GaN, v(Ga)–Sc(Ga) pair, q = -3 / r²SCAN (remark: such values missed their lab check) / initial-state N 1s core-level shift ΔE_B with respect to the perfect crystal for the atom at 1.4 Å from the defect centre -2.92 eV / initial-state N 1s core-level shift ΔE_B with respect to the perfect crystal for the atom at 2.1 Å from the defect centre -2.28 eV / initial-state N 1s core-level shift (CLS) in binding energy vs. pristine bulk, mean over 2 atoms 2.7 Å from the defect centre -1.60 eV / initial-state N 1s core-level shift (CLS) in binding energy vs. pristine bulk, mean over 2 atoms 3.2 Å from the defect centre -2.52 eV / initial-state N 1s core-level shift ΔE_B with respect to the perfect crystal for the atom at 3.5 Å from the defect centre -1.39 eV